Formula & System & Theory & Remark & Result \\
\hline
low-density a-InGaZnO$_4$ (ρ = 4.75 g/cm³) & O atom (bonded to 2 In and 1 Ga at 1.91 to 2.12 Å), quenched structure 8, no defects & HSE06 on r²SCAN geometries & such values missed their lab check; a learned potential made the glass & ¹⁷O quadrupolar coupling constant C_Q 6.15 MHz \\
amorphous In-Ga-Zn oxide (In:Ga:Zn = 4:2:3) & O atom (bonded to 3 In and 1 Zn at 1.95 to 2.25 Å), defect-free, quenched sample 5 & HSE06 on r²SCAN geometries & such values missed their lab check; a learned potential made the glass; the sign means little, as η is near 1 & ¹⁷O quadrupolar coupling constant C_Q 1.47 MHz \\
amorphous 2:1:1 indium-gallium-zinc oxide & O atom (bonded to 3 In and 1 Zn at 2.05 to 2.24 Å), quenched structure 2, no defects & r2SCAN meta-GGA & such values missed their lab check; a learned potential made the glass & ¹⁷O quadrupolar coupling constant C_Q -2.50 MHz; η$_Q$ 0.56 \\
am-In$_2$O$_3$ & O atom (bonded to 4 In at 2.09 to 2.28 Å), quenched structure 4, no defects & HSE06 on r²SCAN geometries & such values missed their lab check; a learned potential made the glass & ¹⁷O quadrupolar coupling constant C_Q -0.56 MHz \\
amorphous In-Ga-Zn oxide (In:Ga:Zn = 1:3:6) & O atom (bonded to 1 Ga and 3 Zn; 3.79 Å from the defect) at interstitial H (charge -1; as a hydroxyl; nearest metals Ga at 2.4 Å, Zn at 2.6 Å, In at 2.7 Å, In at 2.7 Å and Zn at 3.0 Å) & HSE06 on r²SCAN geometries & such values missed their lab check; a learned potential made the glass; metals trap two of the electrons, and in HSE06 such forms are almost never as stable as charge +1 & ¹⁷O quadrupolar coupling constant C_Q -2.71 MHz \\
In-Zn-O in the amorphous phase (In:Zn at. ratio 1:3) & O atom (neighbours Zn at 1.89 Å (which has 3 O), In at 2.09 Å (4 O), In at 2.13 Å (6 O); 3.0 Å from the defect) at an O vacancy holding one H (charge -1; as H on metal; the missing O was bonded to 1 In and 3 Zn; nearest metals Zn at 2.0 Å, Zn at 2.1 Å, Zn at 2.4 Å, In at 2.5 Å and Zn at 3.1 Å) & r2SCAN meta-GGA & such values missed their lab check; a learned potential made the glass; it may ionize in a larger cell; metals trap two of the electrons, and in HSE06 such forms are almost never as stable as charge +1; includes a lasting rearrangement of the glass & ¹⁷O quadrupolar coupling constant C_Q 4.92 MHz; η$_Q$ 0.74 \\
amorphous 2:1:2 indium-gallium-zinc oxide & O atom (bonded to 2 In and 2 Zn; 3.14 Å from the defect) at an O vacancy (charge 0; the missing O was bonded to 3 In; nearest metals In at 1.8 Å, In at 1.9 Å, In at 2.5 Å, In at 3.2 Å and Zn at 3.5 Å) & HSE06 on r²SCAN geometries & such values missed their lab check; a learned potential made the glass & ¹⁷O quadrupolar coupling constant C_Q -2.15 MHz \\
am-Ga$_2$O$_3$ & O atom (bonded to 3 Ga at 1.85 to 2.15 Å), quenched structure 2, no defects & LAK on r²SCAN geometries & such values missed their lab check; a learned potential made the glass & ¹⁷O quadrupolar coupling constant C_Q 6.15 MHz \\
amorphous 1:1:4 indium-gallium-zinc oxide & O atom (bonded to 1 In, 1 Ga and 2 Zn; 3.27 Å from the defect) at an O vacancy holding one H (charge -1; as H on metal; the missing O was bonded to 1 Ga and 2 Zn; nearest metals Zn at 1.6 Å, Zn at 1.7 Å, Zn at 2.1 Å, Zn at 2.2 Å and Zn at 3.3 Å) & HSE06 on r²SCAN geometries & such values missed their lab check; a learned potential made the glass; it may ionize in a larger cell; metals trap two of the electrons, and in HSE06 such forms are almost never as stable as charge +1; includes a lasting rearrangement of the glass; the sign means little, as η is near 1 & ¹⁷O quadrupolar coupling constant C_Q -3.42 MHz \\
amorphous 5:1:3 indium-gallium-zinc oxide & O atom (bonded to 1 In and 3 Zn at 1.98 to 2.16 Å), quenched structure 1, no defects & r2SCAN meta-GGA & such values missed their lab check; a learned potential made the glass; the sign means little, as η is near 1 & ¹⁷O quadrupolar coupling constant C_Q 1.79 MHz; η$_Q$ 0.97 \\
amorphous In-Ga-Zn oxide (In:Ga:Zn = 2:2:1) & O atom (bonded to 1 In and 2 Ga at 1.92 to 2.14 Å), defect-free, quenched sample 6 & r²SCAN with semicore states & such values missed their lab check; a learned potential made the glass & ¹⁷O quadrupolar coupling constant C_Q 5.69 MHz \\
In-Ga-O in the amorphous phase (In:Ga at. ratio 1:1) & O atom (bonded to 1 In and 3 Ga at 1.87 to 2.30 Å), quenched structure 2, no defects & LAK on r²SCAN geometries & such values missed their lab check; a learned potential made the glass & ¹⁷O quadrupolar coupling constant C_Q 3.34 MHz \\
amorphous 1:4:1 indium-gallium-zinc oxide & O atom (bonded to 1 In and 2 Ga; 2.58 Å from the defect) at an O vacancy (charge 0; the missing O was bonded to 1 In and 2 Ga; nearest metals In at 1.1 Å, Ga at 1.5 Å, Ga at 3.2 Å, Ga at 3.3 Å and Ga at 3.4 Å) & HSE06 on r²SCAN geometries & such values missed their lab check; a learned potential made the glass; includes a lasting rearrangement of the glass & ¹⁷O quadrupolar coupling constant C_Q 3.54 MHz \\